Calculated properties

harmonic transition-state theory on RPBE//rev-vdW-DF2 predicts that the reaction Mo(CH2CHCH2)(Cp)* → Mo(CH2CHCH2)* + (Cp)* on Mo(321) (remark: the barrier may be too low, as DFT didn't follow the whole path; the barrier may be far too high, as the path may not begin at the reactant's lowest pose) has a base-10 logarithm of the forward reaction rate constant in s⁻¹ at 200 °C of 8.3, a base-10 logarithm of the forward reaction rate constant in s⁻¹ at 300 °C of 9.3, a base-10 logarithm of the forward reaction rate constant in s⁻¹ at 400 °C of 10.0 and a log10 of the reverse rate coefficient in s⁻¹ per surface site at 300 °C, for unit coverages of the reacting species of 2.1. DFT (PBEsol) gives Ti on Hf's site in a stack of amorphous HfO2 between TiN(001) electrodes with 5.2 more O per nm² (2.6 Å from the electrode's outer plane at interface 1, at a site bonded to 1 N + 7 O, 8.6×10¹³ per cm²) (remark: one site in one model) a number of electrons transferred from the defect to the electrode (Bader) of -0.03 and a QTAIM atomic charge of Ti of 2.21 e. RPBE + defect scattering theory gives the point defect W(Mo) in Mo3Si in Pm-3n (remark: not checked against measurements; spin-orbit coupling would change it) a residual resistivity per atomic percent in the dilute limit of 0.129 μΩ cm per at.%. DFT (r2SCAN) gives the V_N–H complex in NbN in P-6m2 (H coordinated by 6 Nb and 2 N) (remark: rough, from a coarse k-mesh) a relaxation volume of 0.8 Å3. scalar-relativistic r2SCAN predicts that the chromium–tellurium neutral-atom pair in isolation (best candidate found for the electronic ground state) has an energy gap between the two lowest electronic configurations found at 0.35 Å of 0.93 eV, an energy gap between the two lowest electronic configurations found at 0.4 Å of 0.74 eV, an energy gap between the two lowest electronic configurations found at 0.45 Å of 0.88 eV, an energy gap between the two lowest electronic configurations found at 0.6 Å of 0.98 eV, an energy gap between the two lowest electronic configurations found at 0.7 Å of 0.10 eV and an energy gap between the two lowest electronic configurations found at 1.1 Å of 0.60 eV. DFT (r2SCAN) predicts that sulfur substituted for aluminum at the coincidence interface of RhAl(110) and oxygen-terminated alpha-quartz SiO2(0001) (A = 1.25 nm² per solute, coincidence lattice of 10:6 surface meshes, azimuthal rotation 0°, SiO2 strained by 0.9% and -1.1%) (remark: not checked against measurements; an idealized interface, with no sites tried inside the SiO2; the partner has distorted; a lower structure may exist; the conductor would break within itself first; the fracture surfaces are metastable; the bare oxygen-rich face may have a lower form) has a bulk-to-free-surface segregation energy of a substitutional solute, bulk RhAl to RhAl fracture surface (negative ⇒ segregation favoured) of -5.78 eV. CCSD(T)//PBE0-D3(BJ) gives the gas-phase reaction WO2I2 + H2 → WO2HI + HI (remark: not checked against measurements) an enthalpy of activation at 298 K (one step, relative to separated reactants) of 151.3 kJ/mol. PBE0-D3(BJ)//ωB97X-D3(BJ) predicts that the gas-phase dissociative electron attachment e⁻ + InH3(NH3) → InH2(NH3)⁻ (as loosely held pieces) + H (remark: not checked against measurements) has a minimum energy thermochemically required for the reaction at 0 K of 2.06 eV. r2SCAN+rVV10 predicts that a free-standing (001) slab of polar orthorhombic (Pca21) HfO2 with 2 cation layers (polar direction [001], 1×2 periodicity, 1 O²⁻ relocated per 52 Å² cell (negative face → positive face, by as-cleaved polarity)) (remark: not checked against measurements; the film left that phase as it relaxed, and what it became depends on the search) has a mean bond length in cation plane 1 from the P+ surface of 2.044 Å and a mean bond length in cation plane 2 from the P+ surface of 2.044 Å. HSE06 on r2SCAN+rVV10 geometries gives an unsupported (100) nanosheet comprising 6 cationic layers of m-Hf0.5Zr0.5O2 (P21/c) (Hf and Zr on alternating planes, each surface covered with 1 HCl per 27 Å² cell) (remark: not checked against measurements) a surface energy γ (mean of both faces, relative to the crystal and free HCl at 0 K) of 0.65 J/m^2, an E − E_ref (ref.: bulk monoclinic P21/c with isolated HCl at 0 K) of 184.9 meV per cation and a ΔE per adsorbed HCl with respect to the clean film (negative when adsorption is favored) of -1.827 eV. DFT (r2SCAN) gives single hydrogen atom at an oxygen vacancy site in amorphous In-Ga-Zn oxide, cation ratio In:Ga:Zn = 3:1:1 (+1 charge state, H–In bond lengths 1.92 Å and 2.01 Å, shortest H···O distance 2.64 Å) (remark: a learned potential made the glass; this method's wavenumbers just missed their lab check) a highest harmonic wavenumber of H of 1269 1/cm and a Bader atomic charge of H of -0.49 e. RPBE//rev-vdW-DF2 gives the surface reaction RuF5(ads) + SiH3(ads) → RuF4(ads) + SiH3F(ads) on the Ru/Si-terminated (110) surface of CsCl-type RuSi (remark: the saddle has no imaginary mode on a rigid slab; further bonds break past the saddle) an activation energy relative to the separately adsorbed reactants of 1.50 eV. DD-PBE0 on HSE06 geometries predicts that the Al(Zn)-Vac(In) complex in InGaZnO4 in P2/m (Ga and Zn in ordered rows, defect charge -1, total spin 1/2, In site: mean In–O 2.19 Å (×6), approximate point group Cs) has a total net spin on aluminum atoms of 0.00 electrons, a total net spin on gallium atoms of 0.00 electrons, a total net spin on indium atoms of -0.01 electrons, a total net spin on oxygen atoms of 1.01 electrons and a total net spin on zinc atoms of 0.01 electrons. RPBE on r2SCAN geometries predicts that vacancy-mediated migration of Ni in TaSi2 in P6222 (Si-site substitutional–vacancy pair, vacancy also on the Si site) (remark: the same calculation in r2SCAN missed its lab check) has a diffusion activation energy at constant vacancy concentration of 1.12 eV. DD-PBE0 predicts that the N dopant at the O site of amorphous In-Zn-O with cation ratio In:Zn = 1:5 (remark: a learned potential made the glass; not checked against measurements, and a related check on crystals missed) has a site-to-site variation (standard deviation) of the +1/-1 defect level of 0.20 eV and a standard deviation of ε(+1/-1) − E_VBM across sites of 0.22 eV. RPBE//rev-vdW-DF2 predicts that cyclo[CH(SiCl2)CHCHCHCH] adsorbed on Si-terminated PtSi(011) (axes b < a < c) (remark: the same calculation in rev-vdW-DF2 missed its lab check) has a formation energy with HCl(g), SiH4(g), CH4(g) and H2(g) as reference species of 4.39 eV. r2SCAN + a Boltzmann size-effect model predicts that CsCl-type TiRe ((110)-oriented single crystal, current in the (110) plane at 90° to [001], completely diffuse boundary scattering at the surfaces) (remark: not checked against measurements; its bulk resistivity comes from a calculation that missed its lab check) has an electrical resistivity at T = 295 K for a square cross-section interconnect line with 5 nm width of 19.2 μΩ·cm, an electrical resistivity at T = 295 K for a square cross-section interconnect line with 10 nm width of 12.8 μΩ·cm and an electrical resistivity at T = 295 K for a square cross-section interconnect line with 20 nm width of 9.58 μΩ·cm. PBEsol + transition-state theory with r2SCAN vibrations gives Al vacancy in Al8Mo3 in C2/m (cell with β = 101°) (remark: the same calculation in r2SCAN missed its lab check on diffusion in compounds; the path runs obliquely to this direction) a log10 of the defect diffusion coefficient along the c axis in cm²/s at 300 °C of -11.9. r2SCAN-D4//PBE0-D3(BJ) predicts that the gas-phase reaction La(OEt)3 + H2O → La(OH)(OEt)2 + EtOH (remark: not checked against measurements; the saddle lies below the separated products; the reactants first form a complex; the barrier from the reactants' complex may be much higher) has an enthalpy of activation at 298 K (one step, relative to separated reactants) of -65.8 kJ/mol. LAK on r2SCAN geometries gives an O atom (bonded to 1 In and 2 Ga; 3.14 Å from the defect) at interstitial H (charge -1; as H on metal; nearest metals In at 1.7 Å, In at 3.1 Å, In at 3.2 Å, Ga at 3.4 Å and Ga at 3.5 Å) in In-Ga-Zn oxide (amorphous, 2:2:1 metal atomic ratio) (remark: such values missed their lab check; a learned potential made the glass; usually not the lowest form at this charge; includes a lasting rearrangement of the glass) a ¹⁷O NMR quadrupolar coupling parameter C_Q of 5.29 MHz. r2SCAN+rVV10 predicts that (0001)-oriented wurtzite Zn0.67Mg0.33O between shorted (111)-oriented iridium electrodes (thickness 8 cation layers, zigzag-chain ordering of the minority cation, fcc-Ir strained to the film's in-plane lattice, single domain, abrupt interfaces, P pointing from the first layer to the last) (remark: not checked against measurements) has a Fermi-level density of states of cation layer 7 of 0.0095 per eV per cation and a Fermi-level density of states of cation layer 8 of 0.049 per eV per cation. RPBE ΔSCF on r2SCAN+rVV10 geometries predicts that a Cl atom (in Cl3OW; bonded to W, and to Ni of the surface; one of 2 alike) of reacted WOCl4 (split into Cl3OW (on Ni and Si) and Cl (on Si)) on bare (010) surface of NiSi (space group Pnma, b < a and b < c) (adsorbate coverage of 0.89 per nm²) (remark: not checked against measurements; the thin slab distorts; the surface is metastable, as it has a lower form; other products may be lower) has a ΔBE(Cl 2p3/2) vs. Cl bonded to W in WOCl4(g) (adsorbate-free surface work function Φ added) of -2.90 eV. DFT (r2SCAN) predicts that an In atom (bonded to 5 O; 3.53 Å from the defect) at an O vacancy (charge +2; the missing O was bonded to 2 In, 1 Ga and 1 Zn; nearest metals Zn at 2.5 Å, In at 2.8 Å, Ga at 2.8 Å, In at 3.3 Å and In at 3.5 Å) in In-Ga-Zn oxide (amorphous, 3:2:1 metal atomic ratio) (remark: not checked against measurements; a learned potential made the glass; includes a lasting rearrangement of the glass; without the cell's charged background, about 0.2 eV higher per unit of positive charge; with the core hole its sign may differ) has an initial-state indium 1s core-electron binding energy minus its mean value in the film without defects of -0.09 eV and an In 1s binding energy shift without final-state effects, relative to the same atom in the absence of the defect of -0.19 eV. LAK on r2SCAN geometries predicts that an H atom (neighbours In at 1.71 Å (which has 3 O), In at 2.25 Å (5 O), In at 2.45 Å (5 O); nearest O at 2.37 and 2.60 Å) at an O vacancy holding one H (charge +1; as H on metal; the missing O was bonded to 4 In; nearest metals In at 1.9 Å, In at 2.3 Å, In at 2.3 Å, In at 2.4 Å and In at 3.8 Å) in amorphous In-Ga-Zn oxide (In:Ga:Zn = 5:1:6) (remark: such values missed their lab check, which had only other elements; a learned potential made the glass) has a quadrupolar coupling C_Q(²H) of 0.066 MHz and a ηQ of 0.16. r2SCAN+rVV10//rev-vdW-DF2 predicts that the formation of Rh* and F* from RhF* on the Rh(111) surface with I preadsorbed at an areal density of 4.0 nm⁻² (cell cross-section 1.01 nm^2) (remark: the same calculation in rev-vdW-DF2 missed its lab check on clean surfaces' barriers; the saddle has no imaginary mode on a rigid slab; the slab's lower magnetic state isn't used) has an ETS − EIS, with the adsorbed reactant as initial state of 0.41 eV, an Ea,rev (from separately adsorbed products) of 0.28 eV and a transition-state energy relative to that on the clean surface, both referenced to the gas phase of -0.17 eV. r2SCAN-D4//ωB97X-D3(BJ) predicts that the gas-phase dissociation Zn(CH2Ph)Cl → ZnCl + CH2Ph (remark: not checked against measurements) has a BDE at 0 K of 2.41 eV. r2SCAN+rVV10 gives a free-standing (110) slab of polar orthorhombic (Pca21) ZrO2 with 7 cation layers (c as the polar axis, unpassivated) (remark: not checked against measurements) a cation sublattice layer spacing L1–L2 (L1 at the face with the higher vacuum level E_vac) of 1.827 Å, a cation sublattice layer spacing L2–L3 (L1 at the face with the higher vacuum level E_vac) of 1.690 Å, a cation sublattice layer spacing L3–L4 (L1 at the face with the higher vacuum level E_vac) of 2.040 Å, a cation sublattice layer spacing L4–L5 (L1 at the face with the higher vacuum level E_vac) of 1.554 Å, a cation sublattice layer spacing L5–L6 (L1 at the face with the higher vacuum level E_vac) of 2.194 Å and a cation sublattice layer spacing L6–L7 (L1 at the face with the higher vacuum level E_vac) of 1.335 Å. rev-vdW-DF2 gives Ti(C2H5)F3 on Al-terminated γ-TiAl(110) a minimum Ti-Ti bond length between adsorbate and surface of 2.69 Å, a d_min(Ti–Al), adsorbate Ti to surface Al of 2.74 Å, a d_min(C–Al), adsorbate C to surface Al of 2.29 Å, a d_min(F–Al), adsorbate F to surface Al of 1.85 Å, a max. Ti-C bond length (adsorbate) of 2.60 Å and a C–C bond distance in the adsorbate of 1.54 Å. r2SCAN+rVV10 on rev-vdW-DF2 geometries gives one Li atom on defect-free freestanding single-layer 1H-NbS2 (remark: not checked against measurements; noisy, as this method makes the sheet falsely magnetic) a through-plane migration barrier across the sheet from the landing site of 4.65 eV. rev-vdW-DF2 predicts that the band of the symmetric Mo-O stretch of O bonded to Mo and Zn (mixed with the skeletal bend at Zn bonded to four O; one mode per cell) at the reacting site after the step O-H* + MoO2Cl2 → O-MoO2Cl* + HCl on hydroxylated (0001) surface of wurtzite ZnO with 5.6 bridging OH groups per nm² (supercell cross-section 1.1 nm²) (remark: the slab has an unscreened polarization field; the product may have lower forms) has a d_avg of the bonds involved in the stretching mode of 1.794 Å. DD-RSH-CAM gives the point defect As(Sn) in romarchite (SnO) a nearest-neighbour As–O distance, charge state +1 of 1.91 Å and a displacement of As from the lattice site in charge state +1 of 0.34 Å. HISS predicts that a Si dangling bond backed by two C and one N near the nitrided SiO2/4H-SiC(11-20) interface (0.6 Å into the 4H-SiC from interface 1, total charge 0, reaction: Si• + HCl → Si-Cl + H) (remark: one path at one site in one model; the products have a lower arrangement; not checked against measurements) has a final-state energy relative to the isolated neutral dangling bond and gas-phase HCl of 0.53 eV.